{"formula": "Pb5Zr4TiO15", "sg": "No. 8", "xc": "HSE06", "calculated E_gap [eV]": 4.0}
{"formula": "La3AlSn3", "sg": "Cmcm", "xc": "r²SCAN", "calculated E_gap [eV]": 0.0}
{"formula": "Ag2SnTe3", "sg": "No. 44", "measured": "Ag2SnTe3 (phase not stated): band gap 0.08 eV (thermal gap, transport)", "xc": "HSE06", "calculated E_gap [eV]": 0.0}
{"formula": "CeNp3O8", "sg": "No. 65", "xc": "r²SCAN", "calculated E_gap [eV]": 0.4}
{"formula": "Sr5Ge2N6", "sg": "No. 15", "xc": "HSE06", "calculated E_gap [eV]": 2.6}
{"formula": "MgCd7Be8O16", "sg": "No. 82", "xc": "r2SCANh", "calculated E_gap [eV]": 2.9}
{"formula": "ZnAlON", "sg": "Pmc21", "xc": "r²SCAN", "calculated E_gap [eV]": 2.5}
{"formula": "CaCd3S4", "sg": "P-43m", "xc": "HSE06", "calculated E_gap [eV]": 2.7}
{"formula": "MnNi14Al", "sg": "No. 123", "xc": "r²SCAN", "calculated E_gap [eV]": 0.0}
{"formula": "Bi4V2O11", "sg": "No. 14", "xc": "HSE06", "calculated E_gap [eV]": 3.5}
{"formula": "Mg7Zn16BeS24", "sg": "No. 6", "xc": "r2SCANh", "calculated E_gap [eV]": 3.9}
{"formula": "K2Cu2SnTe4", "sg": "No. 42", "xc": "HSE06", "calculated E_gap [eV]": 0.8}
{"formula": "SmCuCd", "sg": "No. 189", "xc": "HSE06", "remark": "4f levels left out", "calculated E_gap [eV]": 0.0}
{"formula": "MgBe2Se3", "sg": "No. 9", "xc": "r2SCAN+rVV10", "calculated E_gap [eV]": 3.1}
{"formula": "PbHo2Te4", "sg": "No. 10", "xc": "HSE06", "remark": "4f levels left out", "calculated E_gap [eV]": 1.7}
{"formula": "Bi17Sc6SbO36", "sg": "No. 1", "xc": "r2SCANh", "calculated E_gap [eV]": 3.4}